At the DFT (r2SCAN) level, the (102) surface plane of NiPd5 (space group P4/mmm, no. 123) shows a work function of 4.92 eV.

At the r2SCAN+rVV10 level, SnAsBr (space group I41/a) shows a calculated band gap of 1.23 eV.

At the hybrid DFT (HSE06) level, CuMg2InTe4 (space group I-4) shows a calculated band gap of 1.88 eV.

At the r2SCAN+rVV10 level, the (10-13) surface of NaTaTe2 (space group P63/mmc) (remark: may be polar) shows a surface energy of 0.61 J/m².

According to hybrid DFT (HSE06), LiTcO4 (space group F-43m) has a calculated least direct gap of 5.22 eV.

According to DFT (r2SCAN), MgNi2H3 (space group I4/mmm, no. 139) has a bulk modulus of 135 GPa.

According to DFT (r2SCAN), SrSiN2 (space group P2_1/c, no. 14) has an energy of formation of -1.39 eV per atom.

According to r2SCAN+rVV10, the (121) surface of Lu2CdSe4 (space group Imma) has a surface energy of 0.67 J/m².

At the DFT (r2SCAN) level, Ni13Pt8Si2B6 (space group Fm-3m, no. 225) shows a shear modulus of 63 GPa and a Young's modulus of 176 GPa.

At the r2SCAN+D4 level, AgPt4Te4 (space group P-3m1, no. 164) shows a density of 11.58 g/cm³, an energy above competing phases of 69 meV/atom and a states at Fermi level of 0.35 per eV per atom.

According to DFT (r2SCAN), ReRuP (space group Pnma) has a density of 13.33 g/cm³, a cohesive energy of 6.09 eV/atom and a states at Fermi level of 0.18 per eV per atom.

At the r2SCAN+rVV10 level, NaAgNi2V2O8 (space group P2_1/m, no. 11) shows a density of 5.01 g/cm³, an energy above competing phases of 32 meV/atom and a cohesive energy of 5.26 eV/atom.

According to r2SCAN+rVV10, the (010) surface plane of CsRbC2O4 (space group P2_1/c, no. 14) has an ionization potential of 4.41 eV.

According to r2SCAN+rVV10, Sr6Zn3In2Sn2Se16 (space group I2_13, no. 199) has a volume of 27.8 Å³ per atom.

At the r2SCAN+rVV10 level, the (111) surface plane of RhCuAl2 (space group Cmme, no. 67) shows a work function of 4.43 eV.

According to DFT (r2SCAN), Cu3GaAl10O18 (space group P1, no. 1) has a density-of-states mass of the electrons of 0.59 mₑ, a density-of-states mass of the holes of 12.94 mₑ, an electrons' least distance to the next band, among the states near their edge of 0.72 eV, an electron mass in the lightest direction of 0.47 mₑ, an electron mass in the heaviest direction of 0.71 mₑ and a distance from the electrons' edge to the other spin's of 0.00 eV.